Calculated properties

At the r2SCAN+rVV10 level, Cu3PaTe4 (space group P-43m) shows a ρ of 6.89 g/cc, an E_compound − E_competing phases of 216 meV per atom and an atomization energy per atom of 3.91 eV/atom.